Calculated properties

* orthorhombic GdScO₃ in Imma, no. 74: DFT (r2SCAN) mean Bader charge on gadolinium atoms 2.13 e, mean Bader charge on scandium atoms 2.08 e, mean Bader charge on oxygen atoms -1.40 e
* monoclinic Cs₄Tc₆S₁₃ in C2/c, no. 15: r2SCAN+rVV10 mean Bader charge on cesium atoms 0.82 e, mean Bader charge on technetium atoms 0.91 e, mean Bader charge on sulfur atoms -0.67 e
* trigonal Hf₃IrZn₂ in P3̄m1, no. 164: DFT (r2SCAN) mean Bader charge on hafnium atoms 1.40 e, mean Bader charge on iridium atoms -2.49 e, mean Bader charge on zinc atoms -0.85 e
* orthorhombic Mg₁₄CrAl in Amm2, no. 38: DFT (r2SCAN) mean Bader charge on chromium atoms -3.14 e, mean Bader charge on aluminum atoms -3.41 e